First-principles data

- LiPuNS (space group R-3m, no. 166): DFT (r2SCAN) mean Bader charge (Li) 0.87 e, mean Bader charge (Pu) 2.06 e, mean Bader charge (N) -1.47 e, mean Bader charge (S) -1.46 e
- Na4Ce3TbS8 (space group R-3m): DFT (r2SCAN) mean Bader charge (Na) 0.87 e, mean Bader charge (Ce) 1.87 e, mean Bader charge (Tb) 1.97 e, mean Bader charge (S) -1.38 e
- Ta2VPd9 (space group P4/mmm, no. 123): DFT (r2SCAN) mean Bader charge (Ta) 1.60 e, mean Bader charge (V) 1.15 e, mean Bader charge (Pd) -0.48 e
- PtAuSbO6 (space group C2/c, no. 15): DFT (r2SCAN) mean Bader charge (Pt) 1.68 e, mean Bader charge (Au) 1.31 e, mean Bader charge (Sb) 2.99 e, mean Bader charge (O) -1.00 e
- Sr2CuNpS5 (space group Cmc21): DFT (r2SCAN) mean Bader charge (Sr) 1.55 e, mean Bader charge (Cu) 0.54 e, mean Bader charge (Np) 1.99 e, mean Bader charge (S) -1.13 e
- C12H10CoN4O6V2 (space group P-1, no. 2): r2SCAN+rVV10 mean Bader charge (Co) 1.44 e, mean Bader charge (V) 2.25 e, mean Bader charge (C) 0.36 e, mean Bader charge (O) -1.02 e, mean Bader charge (N) -1.34 e, mean Bader charge (H) 0.12 e
- C12H9Cl5FeN3P3 (space group P2_1/m, no. 11): r2SCAN+rVV10 mean Bader charge (H) 0.07 e
- NiPd9Cu2 (space group P4/mmm, no. 123): DFT (r2SCAN) mean Bader charge (Ni) 0.44 e, mean Bader charge (Pd) -0.12 e, mean Bader charge (Cu) 0.31 e
- C12H22CoN4O6 (space group P-1, no. 2): r2SCAN+rVV10 mean Bader charge (N) -1.33 e, mean Bader charge (H) 0.18 e, mean Bader charge (Co) 1.41 e, mean Bader charge (C) 0.64 e, mean Bader charge (O) -1.28 e
- La2CuCoO6 (space group P2_1/c, no. 14): r2SCAN+U mean Bader charge (La) 2.17 e, mean Bader charge (Cu) 1.37 e, mean Bader charge (Co) 1.71 e, mean Bader charge (O) -1.24 e
- NiPd2 (space group Pnma, no. 62): DFT (r2SCAN) mean Bader charge (Ni) 0.38 e, mean Bader charge (Pd) -0.19 e
- SrMg9Zn2 (space group I4_1/amd, no. 141): DFT (r2SCAN) mean Bader charge (Mg) 0.75 e